First-principles data

1. In-Zn-O in the amorphous phase (In:Zn at. ratio 1:2), O atom (bonded to 2 In and 2 Zn; 2.92 Å from the defect) at an O vacancy holding one H (charge +1; as H on metal; the missing O was bonded to 1 In and 3 Zn; nearest metals Zn at 1.7 Å, In at 1.9 Å, Zn at 2.2 Å, Zn at 2.7 Å and In at 3.3 Å): HSE06 on r²SCAN geometries (remark: such values missed their lab check; a learned potential made the glass) nuclear quadrupole coupling constant C_Q of ¹⁷O 1.64 MHz
2. α-Al2O3 (space group R-3c), Ga on Al's site next to interstitial O, in its lowest form at each charge: HSE06 (remark: the supercell may bias an open shell's anisotropy; not checked against measurements) dE_f/dε_∥ ((001) biaxial strain, tension positive, charge state +1, EF = E_VBM) -257 meV/%, strain derivative of the defect formation energy for uniaxial stress along [100] (tensile strain positive), charge state +1, EF at the VBM, minimum over defect orientations -137 meV/%, formation energy change per unit tensile strain under [100] uniaxial stress, highest value over orientations, q = +1, EF at the valence band maximum -62 meV/%
3. Hf0.5Zr0.5O2 (orthorhombic, (100) orientation) on SiO2 (amorphous), Zr atom (bonded to 6 O at 2.04 to 2.26 Å; 2.3 Å from the defect's centre; 4.0 Å into the orthorhombic Hf0.5Zr0.5O2 from the interface) at an O vacancy (charge +2; 4.5 Å into the orthorhombic Hf0.5Zr0.5O2 from the interface) in a stack: HSE06 ΔSCF (remark: atoms' shifts narrowly missed their lab check; one small model of the interface; the alloy is an ordered stand-in) change in the same atom's Zr 3d binding energy on introducing the defect 0.40 eV
4. monoclinic HfO2, nearest-neighbor Cu_{i}–Si_{Hf} pair, charge -1, atom: O with 1 Si at 1.69 Å and 2 Hf at 2.09 to 2.15 Å, 1.7 Å from the defect: HSE06 ΔSCF on r²SCAN geometries (remark: such values missed their lab check) O 1s BE shift referenced to the same crystallographic site in the pristine host 0.50 eV, O 1s binding energy minus its site-averaged value in the defect-free lattice 0.24 eV
5. single Sb adatom at a square-microfacet (A-type) step on the Rh(111) surface: r²SCAN+rVV10 (remark: this method missed its lab check on barriers; the slab's magnetism may be an artefact) Ed on the upper terrace (hop mechanism) 0.235 eV, hopping activation energy along the base of the step 0.555 eV, downhill hopping barrier across the step, from the upper edge 0.569 eV, Schwoebel barrier for hopping over the step edge (descent saddle less terrace saddle) 0.482 eV, step-descent barrier by exchange, from the upper step edge 0.615 eV, step-edge (Ehrlich–Schwoebel) barrier for interlayer exchange, descent saddle minus terrace saddle 0.528 eV
6. NH-terminated TiN(111) (1 ML of NH on the sites of the next N layer), C atom (bonded to 3 H and Al; one of 2 alike) of intact adsorbed AlMe2(OiPr), surface concentration Γ = 1.08 nm⁻²: r²SCAN on r²SCAN+rVV10 geometries (remark: an idealized termination) ground-state Bader charge of C -0.62 e
7. 4H-SiC, nearest-neighbor S_{C}–Mg_{Si} pair, 4H polytype, charge +1, spin 1/2, on the quasi-cubic site of C and the quasi-cubic site of Si, about C1 symmetry, nucleus: Mg with 4 C at 2.02 to 2.57 Å and 1 S at 2.36 Å, part of the defect, 2.1 Å from the atom with the most spin: PBEsol on HSE06 geometries (remark: rough, as it's sensitive to the k-mesh; the isotropic part lacks core polarization) isotropic HFCC of magnesium-25 2.88 MHz, axial component b of the ²⁵Mg hyperfine tensor (A∥ = A_iso + 2b) -3.08 MHz
8. cubic CaF2, Co_{i}, each chemical potential set to the energy per atom of the pure element: HSE06 (remark: a lower state may be missing; a hybrid suits this metal reservoir poorly; not checked against measurements) defect formation energy at mid-gap 1.74 eV, thermodynamically stable charge state at EF = E_VBM + Eg/2 2 e, formation energy (charge +3, Fermi level at VBM) -8.24 eV, formation energy (charge +2, Fermi level at VBM) -7.70 eV, formation energy (charge +1, Fermi level at VBM) -2.33 eV, formation energy (charge 0, Fermi level at VBM) 5.80 eV
9. decomposition of adsorbed AlCl3 to adsorbed AlCl2 and adsorbed Cl on aluminum-terminated θ-CuAl2(001) with 6.8 preadsorbed iodine atoms per square nanometer, cell cross-section 1.46 nm^2: optB88-vdW//rev-vdW-DF2 (remark: the same calculation in rev-vdW-DF2 missed its lab check on clean surfaces' barriers; the saddle has no imaginary mode on a rigid slab; the surface itself rearranges; the layer rearranges into a higher form than its reference, and a lower one may exist; any barrier to entering the layer is left out) transition-state energy relative to the gas-phase reactant 0.24 eV
10. bixbyite In2O3, N_{i}, net spin moment: 2 μB for charge +1, 1 μB for charge 0: HISS + one-dimensional multiphonon theory with HSE06 coupling (remark: other routes probably dominate; such values missed their lab check badly, and real capture can be far faster) σn (direct multiphonon, 300 K, q = +1) 1.8e-17 cm²
11. the reaction SiH2Cl2* → SiHCl2* + H* on Si-terminated NbSi2(10-12) precovered with 9.1 Cl per nm², 1.53 nm² cell: r²SCAN+rVV10//rev-vdW-DF2 (remark: the same calculation in rev-vdW-DF2 missed its lab check on clean surfaces' barriers; the surface itself rearranges; the layer rearranges into a higher form than its reference, and a lower one may exist; the layer rearranges into a lower form than its reference; the layer has a lower arrangement that the search missed; counts from the reactant's rearranged layer; the top may be too high, as its layer is in a higher form than the reactant's; the search may have missed a lower arrangement of the layer; may include a further rebuilding of the surface; the barrier may be far too high, as the top wasn't joined to the reactant; no saddle, as the path falls straight to the products) peak energy of the proposed pathway relative to the adsorbed products at infinite separation 1.47 eV
12. Ga-Zn-O in the amorphous phase (Ga:Zn at. ratio 1:1), Zn atom (with a share of the trapped electrons; neighbours O at 1.91 and 1.99 Å; nearest metal Ga at 2.35 Å; 4.66 Å from the defect) at interstitial H (charge -1; as a hydroxyl; nearest metals Ga at 2.5 Å, Zn at 2.6 Å, Zn at 2.7 Å, Ga at 2.7 Å and Ga at 3.6 Å): r²SCAN ΔSCF (remark: not checked against measurements; a learned potential made the glass; metals trap two of the electrons; includes a lasting rearrangement of the glass; without the cell's charged background, about 0.2 eV higher per unit of positive charge) Zn 2p core-level binding energy shift relative to the Zn average in the defect-free film 0.13 eV
13. monoclinic ZrO2 (space group P21/c, No. 14), nearest-neighbor C_{O}–C_{O} pair, charge 0, on the O site with 4 Zr at 2.15 to 2.27 Å and the O site with 3 Zr at 2.05 to 2.16 Å, atom: C with 1 C at 1.37 Å and 3 Zr at 2.19 to 2.42 Å, part of the defect: r²SCAN ΔSCF (remark: such values missed their lab check) initial-state contribution to the C 1s core-level shift relative to interstitial C in charge state +4 -7.74 eV
14. Cl diffusion along the Σ5 (210)[001] symmetric tilt grain boundary in bcc Mo: RPBE (remark: the same calculation in r2SCAN missed its lab check; may depend on the cell's width) segregation energy relative to the most stable site in bulk Mo (negative = favourable) -2.36 eV
15. gas-phase silylation Cu(dmap)2 + SiH2Cl2 → Cu(SiHCl2)(dmap) + Hdmap, Hdmap: 1-dimethylamino-2-propanol, dmap: 1-dimethylamino-2-propoxide: PW6B95-D3(BJ)//ωB97X-D3(BJ) (remark: not checked against measurements) transition-state enthalpy at 298 K relative to the separated reactants, doublet path, step 2 of 2 38.0 kJ mol⁻¹
16. HF-adsorbed hydroxylated β-Ga2O3(010) (5.8 HF/nm² on a surface with 5.8 terminal and 5.8 bridging OH/nm²), 1.37 nm^2 surface supercell: HSE06//r²SCAN+rVV10 (remark: the starting surface has a lower form) HOMO level of the slab's upper half relative to vacuum -8.33 eV, lowest unoccupied state in the upper half of the slab, referenced to the vacuum level -3.59 eV
17. clean C54-TiSi2(001), O atom (bonded to C, and to Si and Ti of the surface) of intact adsorbed HCHO, surface concentration Γ = 0.64 nm⁻²: RPBE ΔSCF on r²SCAN+rVV10 geometries (remark: not checked against measurements; the thin slab distorts; the surface is metastable, as it has a lower form) ΔBE(O 1s) vs. O bonded to C in HCHO(g) (adsorbate-free surface work function Φ added) -3.89 eV
18. elementary step Ir(cyclo[CCHCHCHCH])(C2H4)2(ads) → Ir(C2H4)2(ads) + cyclo[CCHCHCHCH](ads) on the Ir(100) surface: harmonic transition-state theory on RPBE//rev-vdW-DF2 (remark: an adsorbate's ring lies on the surface, and has nearly left its metal) log10 of the rate constant of the forward reaction in s⁻¹ at 200 °C 8.1, log10 of the rate constant of the forward reaction in s⁻¹ at 300 °C 8.9, log10 of the rate constant of the forward reaction in s⁻¹ at 400 °C 9.5
19. α-cristobalite SiO2(101) with a single-silanol density of 4.9 nm⁻², band of the antisymmetric C-H stretch of CH3 bonded to Si (6 modes per cell) at the reacting site before the step O-SiMe3* + SiH(NMe2)3 → O-SiH(NMe2)2* + SiMe3(NMe2) (earlier: SiMe3(NMe2) binds at O-H and loses NMe2 as HNMe2), supercell cross-section 1.6 nm²: PBEsol (remark: such values missed their lab check in r2SCAN+rVV10) intensity-weighted mean harmonic frequency 3036 cm⁻¹
20. amorphous oxide with a metal composition of In:Ga:Zn = 2:3:1, O atom (bonded to 2 Ga and 2 Zn; 2.75 Å from the defect) at an O vacancy (charge +2; the missing O was bonded to 1 In and 2 Ga; nearest metals Ga at 2.2 Å, In at 2.2 Å, Ga at 2.8 Å, Zn at 3.0 Å and In at 3.1 Å): r2SCAN (remark: such values missed their lab check; a learned potential made the glass) nuclear quadrupole coupling constant C_Q of ¹⁷O -2.47 MHz, ηQ 0.50
21. In-Ga-O in the amorphous phase (In:Ga at. ratio 1:2), In atom (bonded to 6 O; 2.79 Å from the defect) at interstitial H (charge +1; as a hydroxyl; nearest metals Ga at 2.3 Å, Ga at 2.5 Å, Ga at 2.6 Å, In at 2.8 Å and In at 2.9 Å): HSE06 on r²SCAN geometries (remark: such values missed their lab check, which had only other elements; a learned potential made the glass) indium-115 quadrupolar coupling C_Q -132 MHz
22. clean Co(0001) surface, surface Co atom (bonded to 9 Co, and to 2 C of the adsorbate; 0.2 Å above the adsorbate-free surface's top heavy atom) beside the adsorbed product of the step ZnEt* → Zn* + Et* (earlier: ZnEt2 dissociates at its bond to Et), surface concentration Γ = 1.19 nm⁻²: r²SCAN ΔSCF on r²SCAN+rVV10 geometries (remark: its lab check passed, but had no case like this; the product may have lower forms; about the mean of a spin-split line) ΔBE(Co 2p3/2) vs. the substrate peak -0.04 eV, initial-state part of BE(Co 2p3/2) − BE(substrate Co 2p3/2) -0.13 eV, core-hole screening contribution to the Co 2p3/2 BE shift relative to the substrate signal 0.09 eV
23. OH adsorbed on Al-terminated NiAl(100): optB88-vdW//rev-vdW-DF2 (remark: the same calculation in rev-vdW-DF2 missed its lab check) formation energy relative to H2O(g) and H2(g) -1.99 eV
24. amorphous oxide with a metal composition of In:Ga:Zn = 2:1:3, O atom (bonded to 2 In and 1 Zn; 3.44 Å from the defect) at an O vacancy (charge +2; the missing O was bonded to 1 Ga and 3 Zn; nearest metals Zn at 2.2 Å, Ga at 2.2 Å, Zn at 2.2 Å, Zn at 2.6 Å and Ga at 3.2 Å): HSE06 on r²SCAN geometries (remark: such values missed their lab check; a learned potential made the glass; includes a lasting rearrangement of the glass) nuclear quadrupole coupling constant C_Q of ¹⁷O 5.18 MHz